DFT results

Compound  Symmetry  Method  Remark  Result
Cu5Au7Sn  Imm2  r2SCAN  -  D(EF) 0.28 per eV per atom
BiMoS  C2/m, #12  r2SCAN+rVV10  -  interband ε2 at 0.5 eV 13; interband ε2 at 0.75 eV 7.9; interband ε2 at 1 eV 9.6; interband ε2 at 1.25 eV 13; interband ε2 at 1.5 eV 18; interband ε2 at 2 eV 18
Ti2Ta2Nb3  C2/m, #12  r2SCAN  -  CIELAB lightness L* 77; CIE a* 6; b* (CIELAB color) 2; C* value in CIELAB color space 6
Ba2Ir2SnSi  P4mm  r2SCAN+rVV10  -  occupation n_5p per Ba atom 6.0; normalized first moment of the occupied Ba 5p projected density of states about EF -14.09 eV; occupation n_5d per Ir atom 8.2; normalized first moment of the occupied Ir 5d projected density of states about EF -3.00 eV; occupation n_5s per Sn atom 1.6; normalized first moment of the occupied Sn 5s projected density of states about EF -7.72 eV
thortveitite (scandium disilicate)  -  r2SCAN  -  elastic tensor component C11 317 GPa; elastic tensor component C12 108 GPa; elastic tensor component C13 127 GPa; elastic tensor component C22 240 GPa; elastic tensor component C23 141 GPa; elastic tensor component C33 268 GPa
Sc7Ir2Se2  Imm2, #44  r2SCAN  -  Sc–Ir nearest-neighbor distance 2.62 Å; Sc–Se nearest-neighbor distance 2.75 Å
MgPd8As2  Cm, #8  r2SCAN  -  D(EF) 0.38 per eV per atom
Ca12Zn6Sn  Im-3, #204  r2SCAN  -  D(EF) 0.51 per eV per atom
MoMnB3  Cmcm, #63  r2SCAN  -  free-carrier plasma energy without interband screening 4.89 eV; minimum unscreened plasma energy over polarizations 3.54 eV; localized surface plasmon resonance quality factor −ε1/ε2 at 633 nm 0.16; solar absorptivity of the opaque material 37 %; daylight transmittance of a 10 nm film 19 %; bandwidth of hyperbolic dispersion 0.00 eV
La3Y3ScSe8  R-3m, #166  r2SCAN+rVV10  -  average volume of lanthanum atoms by Bader partitioning 23.1 Å^3; average volume of yttrium atoms by Bader partitioning 15.8 Å^3; average volume of scandium atoms by Bader partitioning 11.8 Å^3; average volume of selenium atoms by Bader partitioning 34.0 Å^3
Ta3MoZn8  P3m1  r2SCAN  -  free-carrier plasma energy without interband screening 3.12 eV; minimum unscreened plasma energy over polarizations 2.74 eV; lowest plasmon energy 17.55 eV; localized surface plasmon resonance quality factor −ε1/ε2 at 633 nm 0.02; solar absorptivity of the opaque material 43 %; daylight transmittance of a 10 nm film 22 %
SrMgIn  P-62m, #189  r2SCAN  -  enthalpy of formation -0.4 eV atom⁻¹
VP2O7  P-1, #2  r2SCAN+U  -  electron DOS effective mass 15 m0; electron effective density of states (Nc) at 300 K 1.4e+21 cm^-3; CB1–CB2 separation within the CBM spin channel 0.01 eV; effective mass of holes 7.9 m0; hole density-of-states effective mass 8.7 m0; effective valence band density of states (300 K) 6.5e+20 cm^-3
Ag2AuV3S6  P-62m  r2SCAN  -  D(EF) 0.063 per eV per atom
CsRb2Np3S8  R3m  r2SCAN+rVV10  -  magnetization M 0.2 μ_B/atom
SrNi2TeO6  R3, #146  r2SCAN+U  -  m* of holes parallel to the (001) plane 5.7 m0; effective mass of holes in the c direction 4.9 m0
NiPt4Cu  P4/mmm, #123  r2SCAN  metallic, and in good metals electrons carry most of the heat  Pugh's ratio B/G 2.74; speed of longitudinal sound waves 4.47 km s⁻¹; transverse sound velocity 2.22 km s⁻¹; average sound speed v_avg 2.49 km s⁻¹; Debye temp. 308 K; κL,min 0.85 W m⁻¹ K⁻¹
MgPdZnIn  Pmmm  r2SCAN  -  CIELAB lightness L* 87; CIE a* 3; b* (CIELAB color) 3; C* value in CIELAB color space 5
Co2RuAl3  P4/mmm, #123  r2SCAN  -  elastic tensor component C11 315 GPa; elastic tensor component C12 100 GPa; elastic tensor component C13 120 GPa; elastic tensor component C33 350 GPa; elastic tensor component C44 142 GPa; elastic tensor component C66 149 GPa
TiPt5Sb  P4/mmm, #123  r2SCAN  -  reflectance (λ = 450 nm) 64 %; reflectance (λ = 550 nm) 66 %; reflectance (λ = 633 nm) 62 %; reflectance (λ = 650 nm) 61 %
C13H16F3NO  P-1, #2  r2SCAN+rVV10  -  elastic tensor component C11 20.4 GPa; elastic tensor component C12 5.2 GPa; elastic tensor component C13 5.6 GPa; elastic tensor component C22 14.5 GPa; elastic tensor component C23 11.6 GPa; elastic tensor component C33 13.1 GPa
La3Pd2Cu  P4/mmm, #123  r2SCAN  -  La–Cu nearest-neighbor distance 3.16 Å; La–Pd nearest-neighbor distance 3.18 Å
Hf2ZrMo  P4/mmm, #123  r2SCAN  -  reflectance (λ = 450 nm) 43 %; reflectance (λ = 550 nm) 49 %; reflectance (λ = 633 nm) 55 %; reflectance (λ = 650 nm) 55 %
Ti2AuSn  I4/mmm, #139  r2SCAN  -  magnetization M 0.0 μ_B/atom
La5Ir2Pt2  Cmce, #64  r2SCAN  -  occupation n_5d per Pt atom 9.0; normalized first moment of the occupied Pt 5d projected density of states about EF -3.37 eV
TaOBr2Cl  C2/m, #12  r2SCAN+rVV10  -  CBM effective mass 3.20 m0
TiMo3  Immm, #71  r2SCAN  -  occupation n_3d per Ti atom 2.8; normalized first moment of the occupied Ti 3d projected density of states about EF -1.72 eV; occupation n_4d per Mo atom 5.3; normalized first moment of the occupied Mo 4d projected density of states about EF -2.33 eV
Mn3CrO6  R-3, #148  r2SCAN+U  -  atomic volume 10 Å3/atom
Tl3InNp2S6  C2/m  r2SCAN+rVV10  -  occupation n_6d per Np atom 1.9; occupation n_5f per Np atom 4.2; normalized first moment of the occupied Np 5f projected density of states about EF -0.74 eV; occupation n_3p per S atom 4.6; normalized first moment of the occupied S 3p projected density of states about EF -3.32 eV
Sn(AsO4)(OH)  P-1, #2  r2SCAN+SOC  -  valence-band spin splitting Δv 0.00 meV; valence-band spin-splitting coefficient α 0.00 eV Å; spin splitting of the conduction band 0.00 meV; conduction-band spin-splitting coefficient α 0.00 eV Å
Ti2PtAuAl2  P-6m2  r2SCAN  -  occupation n_3p per Al atom 2.6; normalized first moment of the occupied Al 3p projected density of states about EF -3.53 eV
Y2Ga9Sn  P4/mmm, #123  r2SCAN  -  Re εr at 633 nm wavelength -34; imaginary part of the dielectric constant at a wavelength of 633 nm 31